Computed values

A neutral vacancy on the O sublattice (v<sub>O</sub>) (site 4 of 6) in Bi<sub>4</sub>V<sub>2</sub>O<sub>11</sub> [P-1, #2] (relative to the pure elements, supercell of 34 atoms) was studied in BEEF-vdW (remark: doubtful: it includes the strain energy of another functional's geometry), where its defect formation enthalpy ΔH<sub>f</sub> equals 5.21 eV.

Within r2SCAN meta-GGA, Pb on the Si site (PbSi) in L12 Ni<sub>3</sub>Si (1 out of 8) is found to have a substitution energy of 3.07 eV.

A 2D form of H<sub>2</sub>HgNCl [Pmma, #51] (2-layer-thick film) was studied in r2SCAN+D4+SOC, where its calculated bandgap equals 1.87 eV.

1T-VS2 [P-3m1] was studied in rVV10+SOC, where its average DOS within approximately ±0.4 eV of the Fermi level equals 0.620 states/eV per atom, its largest local spin magnetic moment μ<sub>spin</sub> equals 0.611 Bohr magnetons and its magnitude of the largest atomic orbital magnetic moment equals 0.008 Bohr magnetons.

Cl on the O site (ClO) (4-fold site) in LaMoO<sub>4</sub> [C2/c, #15] (1 out of 16) was studied in HSE06 hybrid DFT, where its average DOS within approximately ±0.4 eV of the Fermi level equals 0.001 states/eV per atom, its total spin moment per cell equals 5 Bohr magnetons and its largest local spin magnetic moment μ<sub>spin</sub> equals 1.058 Bohr magnetons.

Within r2SCAN meta-GGA, a neutral vacancy on the F sublattice (VF) in CdRhF<sub>6</sub> [R-3, #148] (calculated in a cell of 32 atoms) is found to have a mean outward displacement of first-shell atoms from the defect site of -0.081 angstrom and a largest displacement magnitude among host-lattice atoms of 0.300 angstrom.

Within r2SCAN meta-GGA, a TlCuTiTe<sub>3</sub>(010) slab [P2<sub>1</sub>/m, #11] (7.8 Å thick layer) is found to have a VBM depth below vacuum of 5.05 eV.

Within GGA-PBEsol, a (110)-cut slab of NbMo (thickness ≈ 9 Å, Ta substituted for the outermost Nb) is found to have an average DOS within approximately ±0.2 eV of the Fermi level of 0.932 states/eV per atom.

Within PET-OMAD-S (machine-learned potential), a HfTi<sub>2</sub>N<sub>2</sub>(010) slab [Immm, #71] (6.1 Å thick layer) is found to have an E<sub>surf</sub> of 1.83 J m⁻².

Within optPBE-vdW, BaCu<sub>3</sub>O<sub>4</sub> [Cmmm, #65] (remark: doubtful: the moment doesn't fit the electron count, so bands are partly filled on this k-mesh) is found to have a largest local spin magnetic moment μ<sub>spin</sub> of 0.284 Bohr magnetons.

Within optB86b-vdW, a neutral vacancy on the Y sublattice (VY) in YFeGe<sub>2</sub> [R-3m, #166] (relative to the pure elements, supercell of 32 atoms) (remark: not the ground state; doubtful: it includes the strain energy of another functional's geometry) is found to have a defect formation enthalpy ΔH<sub>f</sub> of 3.66 eV.

Within r2SCAN meta-GGA, a neutral Pt-on-Pd antisite (PtPd) in PtPdF<sub>5</sub> [C2/c, #15] (calculated in a cell of 28 atoms) is found to have an average DOS within approximately ±0.4 eV of the Fermi level of 0.325 states/eV per atom.